Within LAK, V2O5 in No. 139 is found to have a density of states within about 0.2 eV of the Fermi level of 0.227 states/eV per atom.
Within r2SCAN, Cu3IrN in No. 221 is found to have a density of states within about 0.2 eV of the Fermi level of 0.701 states/eV per atom.
Within Stillinger-Weber (force field), Zn2SeTe in No. 160 (-3% isotropic strain within the (0001) plane) is found to have an energy relative to the unstrained cell of 26.50 meV/atom and a mean in-plane stress, positive in tension of -5.931 GPa.
W2Ti2S7Se in Cm was studied in GFN1-xTB (tight binding), where its lowest optical phonon at the zone centre (negative if imaginary) equals 14.63 cm⁻¹.
InSb (uniaxial [001] strain of +1%) was studied in optB88-vdW, where its computed band gap equals 0.00 eV. In experiments on unstrained InSb (sphalerite, F-43m), the band gap is 0.18 eV (at Γ).
Within WC, In2YLaO6 in No. 156 is found to have a mean electron effective mass of 0.31 electron masses.
CuAg5Sb2 in No. 6 was studied in PET-MAD-S 1.6 (machine-learned potential), where its shear modulus (Hill average) equals 13.63 GPa and its Young's modulus (Hill average) equals 38.85 GPa.
Au was studied in revPBE, where its density of states within about 0.2 eV of the Fermi level equals 0.295 states/eV per atom and its mean Fermi velocity equals 13.24 10⁵ m/s.
TiSiC2 in No. 156 was studied in PBE (remark: doubtful), where its hole mass (harmonic mean over directions) equals 1.922 m_e.
Within HSE06@PBE, OsGe in No. 198 (+1.6% isotropic strain within the (111) plane) is found to have a computed smallest direct gap of 0.819 eV.
Al2GaInP4 in No. 160 (-0.75% isotropic strain within the (10-10) plane) was studied in PBE+D3, where its volume equals 21.9 Å³ per atom.
antiperovskite TlTi3C was studied in PET-OMat-S (machine-learned potential), where its formation energy equals -0.47 eV per atom.